Calculated properties

formula; symmetry; method; net moment [μB per atom]
Al4CuZnO8; No. 216; optB86b-vdW; 0.07